Q: What does DFT-LDA give for SbS2 (space group C2/m) (-1% biaxial strain in the (001) plane)?
A: The strain energy is 1.281 meV/atom and the average in-plane stress (tensile positive) is -0.956 GPa.

Q: What does PBE0 give for Hf2N2S (space group P-3m1)?
A: The theoretical smallest direct gap is 3.721 eV.

Task: estimate the DFT (PBEsol) result for BeGePAs (space group I2_12_12_1, orthorhombic).
Answer: incompressibility 82 GPa

Q: What does PBEsol+DMFT give for MgTi5Al2 (space group Cmmm, orthorhombic)?
A: The largest lasting magnetic moment of any d shell in the paramagnetic regime is 0.328 Bohr magnetons, the largest equal-time local magnetic moment of any d shell is 1.705 Bohr magnetons and the quasiparticle mass enhancement 1/Z is 1.329.

Q: What does DFT-LDA give for scheelite-type ScVO4?
A: The average ε∞ is 6.226, the polarization-averaged long-wavelength refractive index is 2.495 and the refractive index difference ne − no is -0.170.

Task: estimate the r2SCAN meta-GGA result for Mg3ZnSi2O8 (space group Cm, monoclinic) (under uniaxial strain of +1% in the [001] direction) (remark: without LO-TO splitting).
Answer: highest phonon wavenumber at q = 0 (without LO–TO splitting) 867 cm^-1

Q: What does r2SCAN+rVV10 give for Hf2SnS6 (space group C2/m, monoclinic)?
A: The mass density is 5.409 g cm⁻³, the ⟨dNN⟩ is 2.527 angstrom, the cell length a is 13.39 angstrom, the b is 3.635 angstrom, the c-axis length is 8.731 angstrom and the ∠(a, c) of the conventional cell is 105.1 deg.

Q: What does DFT (PBEsol) give for Ir6Zn3ZrAl2 (space group Immm, orthorhombic)?
A: The lowest zone-center optical phonon frequency (negative if imaginary) is 82.84 cm^-1.

Task: estimate the r2SCAN meta-GGA result for Na2CdPbS2Se2 (space group Fmm2, orthorhombic).
Answer: V/N 29.5 Å3/atom

Q: What does HSE06 hybrid DFT give for HgMoO4 (space group C2/c) (+2.4% biaxial strain in the (100) plane)?
A: The theoretical smallest direct gap is 3.931 eV.

Q: What does v2-sregTM give for ZrSnSeTe3 (space group P3m1, trigonal)?
A: The density of states N(E) averaged over approximately EF ± 0.2 eV is 0.562 states/eV per atom.

Q: What does optPBE-vdW give for ScPdSn (space group P6_3mc, hexagonal)?
A: The formation energy is -0.79 eV/atom.